DFT results

[r2SCAN] monoclinic CsLiZnO2 [C2/c]: enthalpy of formation = -1.60 eV atom⁻¹
[r²SCAN+rVV10] monoclinic NaMnO4 [P2_1/c]: enthalpy of formation = -1.51 eV atom⁻¹
[r²SCAN+rVV10] monoclinic SrIn2I8 [C2]: enthalpy of formation = -0.95 eV atom⁻¹
[r2SCAN] monoclinic Sc6Se5 [C2/m]: enthalpy of formation = -1.61 eV atom⁻¹
[r2SCAN] orthorhombic Ti3IrN [Imma]: enthalpy of formation = -1.31 eV atom⁻¹
[r²SCAN+rVV10] triclinic AgVP2S6 [P1]: enthalpy of formation = -0.53 eV atom⁻¹
[r2SCAN] orthorhombic HfPtGe [Pnma], no spin: enthalpy of formation = -0.96 eV atom⁻¹
[r2SCAN] ThFeCo4 [P-6m2]: enthalpy of formation = -0.05 eV atom⁻¹
[r²SCAN+U] orthorhombic BaTe2O6 [Cmcm]: enthalpy of formation = -1.78 eV atom⁻¹
[r2SCAN] cubic V3Zn [Pm-3n]: enthalpy of formation = -0.02 eV atom⁻¹
[r²SCAN+rVV10] rhombohedral KYTe2 [R-3m]: enthalpy of formation = -1.67 eV atom⁻¹
[rev-vdW-DF2] monoclinic ZrSe3 [P2_1/m]: enthalpy of formation = -1.09 eV atom⁻¹